Calculated properties

| formula | space group | system | theory | remark | ΔE per interstitial, started instead from the MLIP-selected site [eV] | ΔE per interstitial on starting from the DFT-chosen site rather than the original one [eV] |
|---|---|---|---|---|---|---|
| trigonal Ni2Al3 | P-3m1, No. 164 | random distribution of interstitial oxygen, 6.0 per 100 lattice sites, begun near sites of Ni, with those atoms pushed between the sites instead | DFT-PBEsol | not fully relaxed | 0.90 | 0.68 |